First-principles data

| crystal | case | method | remark | In 1s XPS binding energy shift (initial-state approximation) referenced to the mean of all In sites in the defect-free film [eV] | initial-state chemical shift of the In 1s XPS binding energy from the same atom's defect-free value [eV] |
|---|---|---|---|---|---|
| indium gallium oxide (amorphous, 2 In per 1 Ga) | In atom (bonded to 6 O; 3.52 Å from the defect) at an O vacancy (charge 0; the missing O was bonded to 1 In and 2 Ga; nearest metals Ga at 1.5 Å, In at 2.1 Å, Ga at 2.1 Å, In at 3.0 Å and In at 3.5 Å) | r2SCAN | not checked against measurements; a learned potential made the glass; with the core hole its sign may differ | 0.25 | 0.09 |
| amorphous oxide with a metal composition of In:Ga:Zn = 10:1:1 | In atom (bonded to 5 O; 3.82 Å from the defect) at an O vacancy holding one H (charge +1; as H on metal; the missing O was bonded to 2 In and 1 Ga; nearest metals In at 1.8 Å, In at 2.2 Å, Ga at 2.8 Å, In at 3.2 Å and In at 3.6 Å) | r2SCAN | not checked against measurements; a learned potential made the glass; without the cell's charged background, about 0.2 eV higher per unit of positive charge; with the core hole its sign may differ | 0.09 | 0.17 |
| glassy InGaZnO4 | In atom (bonded to 5 O; 3.93 Å from the defect) at an O vacancy with one H 2.3 Å away (charge -1; as H on metal; the missing O was bonded to 1 In and 2 Ga; the metals nearest to the vacant site are Ga at 1.5 Å, Zn at 1.6 Å, Zn at 2.3 Å, Ga at 2.5 Å and Ga at 3.0 Å) | r2SCAN | not checked against measurements; a learned potential made the glass; metals trap two of the electrons, and in HSE06 such forms are almost never as stable as charge +1; without the cell's charged background, about 0.2 eV higher per unit of positive charge; with the core hole its sign may differ | 0.08 | -0.17 |
| amorphous In-Zn oxide (In:Zn = 2:1) | In atom (with a share of the trapped electrons; neighbours O at 2.12, 2.16, 2.24 and 2.26 Å; nearest metal In at 2.92 Å; 2.81 Å from the defect) at interstitial H (charge -1; as a hydroxyl; nearest metals Zn at 2.5 Å, Zn at 2.6 Å, Zn at 2.6 Å, In at 2.7 Å and In at 2.8 Å) | r2SCAN | not checked against measurements; a learned potential made the glass; it may ionize in a larger cell; metals trap two of the electrons, and in HSE06 such forms are almost never as stable as charge +1; without the cell's charged background, about 0.2 eV higher per unit of positive charge; with the core hole its sign may differ | 0.46 | 0.21 |